Simulation summary

- reaction MoO2Br2(g) + H2O(g) → Mo(s) + 3/2 O2(g) + 2 HBr(g): RPBE//rev-vdW-DF2 (remark: this method missed its lab check, putting depositions too far uphill) electronic contribution to the reaction energy 7.96 eV, reaction free energy at 200 °C with each gas at 1 bar 6.84 eV, reaction free energy at 300 °C with each gas at 1 bar 6.65 eV, reaction free energy at 400 °C with each gas at 1 bar 6.46 eV
- the reaction Ru(acac)3(g) → Ru(s) + 15/4 C2H4(g) + 6 CO(g) + 3/2 CH4(g), acac: acetylacetonate: RPBE//rev-vdW-DF2 (remark: this method missed its lab check, putting depositions too far uphill) electronic contribution to the reaction energy 5.44 eV, reaction free energy at 200 °C with each gas at 1 bar -3.12 eV, reaction free energy at 300 °C with each gas at 1 bar -4.73 eV, reaction free energy at 400 °C with each gas at 1 bar -6.31 eV
- reaction Rh(CH2CHCH2)(CO)2(g) + 3/2 HCOOH(g) → Rh(s) + 3/2 CO2(g) + 3/2 C2H2(g) + 2 CO(g) + 5/2 H2(g): r2SCAN+rVV10//rev-vdW-DF2 (remark: this method missed its lab check, putting depositions too far uphill) electronic contribution to the reaction energy 5.00 eV, reaction free energy at 200 °C with each gas at 1 bar 1.23 eV, reaction free energy at 300 °C with each gas at 1 bar 0.58 eV, reaction free energy at 400 °C with each gas at 1 bar -0.07 eV
- reaction IrH(PF3)4(g) + 6 H2(g) + 11/3 NH3(g) → Ir(s) + 11/6 N2(g) + 4 PH3(g) + 12 HF(g): optB88-vdW//rev-vdW-DF2 (remark: this method missed its lab check, putting depositions too far uphill) electronic contribution to the reaction energy 10.98 eV, reaction free energy at 200 °C with each gas at 1 bar 4.99 eV, reaction free energy at 300 °C with each gas at 1 bar 3.82 eV, reaction free energy at 400 °C with each gas at 1 bar 2.66 eV
- the reaction WF6(g) + 10 SiH3Cl(g) → WSi2(s) + 5 SiCl2(g) + 3 SiF2(g) + 15 H2(g): rev-vdW-DF2 (remark: this method missed its lab check, putting depositions too far uphill) electronic contribution to the reaction energy 4.69 eV, reaction free energy at 200 °C with each gas at 1 bar -3.37 eV, reaction free energy at 300 °C with each gas at 1 bar -4.86 eV, reaction free energy at 400 °C with each gas at 1 bar -6.37 eV
- reaction Ti(CH3)Cl3(g) + 4 Si2Cl6(g) + 2 H2(g) → TiSi2(s) + 6 SiCl4(g) + CH4(g) + 3 HCl(g): RPBE//rev-vdW-DF2 (remark: this method missed its lab check, putting depositions too far uphill) electronic contribution to the reaction energy 0.80 eV, reaction free energy at 200 °C with each gas at 1 bar -0.71 eV, reaction free energy at 300 °C with each gas at 1 bar -1.01 eV, reaction free energy at 400 °C with each gas at 1 bar -1.30 eV
- reaction 3 MoCl5(g) + SiCl4(g) + 19/2 H2(g) → Mo3Si(s) + 19 HCl(g): RPBE//rev-vdW-DF2 (remark: this method missed its lab check, putting depositions too far uphill) electronic contribution to the reaction energy 2.97 eV, reaction free energy at 200 °C with each gas at 1 bar -0.82 eV, reaction free energy at 300 °C with each gas at 1 bar -1.62 eV, reaction free energy at 400 °C with each gas at 1 bar -2.40 eV
- the reaction Ru(Me-amd)2(CO)2(g) + SiH4(g) → RuSi(s) + 2 CH3NCCH2(g) + 2 HCN(g) + 2 CO(g) + 5 H2(g), Me-amd: N,N'-dimethylacetamidinate: optB88-vdW//rev-vdW-DF2 (remark: this method missed its lab check, putting depositions too far uphill) electronic contribution to the reaction energy 7.68 eV, reaction free energy at 200 °C with each gas at 1 bar 0.52 eV, reaction free energy at 300 °C with each gas at 1 bar -0.73 eV, reaction free energy at 400 °C with each gas at 1 bar -1.99 eV
- the reaction Mo(N(CH3)2)4(g) + 6 SiH2Cl2(g) → MoSi2(s) + 4 SiHCl3(g) + 4 CH3NCH2(g) + 6 H2(g): optB88-vdW//rev-vdW-DF2 (remark: this method missed its lab check, putting depositions too far uphill) electronic contribution to the reaction energy 1.88 eV, reaction free energy at 200 °C with each gas at 1 bar -3.08 eV, reaction free energy at 300 °C with each gas at 1 bar -3.95 eV, reaction free energy at 400 °C with each gas at 1 bar -4.82 eV